[BLYP+D3] α-O [C2/m], at 3 GPa: magnetization M = 1.00 μ_B/atom
[HSE06] RuSrTeO₆ [P312, #149], at p = 20 GPa: magnetization M = 0.22 μ_B/atom
[HSE06] NiCoPt₂ [C2/m, #12]: magnetization M = 0.90 μ_B/atom
[r2SCAN+rVV10] LiFeZr2O6 [R3]: magnetization M = 0.50 μ_B/atom
[LDA] wurtzite MnTe (remark: not the ground state): magnetization M = 2.46 μ_B/atom
[LDA] Ni₄CaO₈ [R-3m, #166], uniaxial strain ε = -1.5% along [0001]: magnetization M = 0.13 μ_B/atom
[MS2] WIrTiAl [F-43m], on the lattice of NbIrTiAl: magnetization M = 0.38 μ_B/atom
[LDA] AlCu₂Ni [P4/mmm, #123], in the TiCu₂Al lattice: magnetization M = 0.00 μ_B/atom